Within optB88-vdW, Sr2CaGa2Ge2 (Immm) is found to have a density of states within about 0.2 eV of the Fermi level of 0.287 states/eV per atom.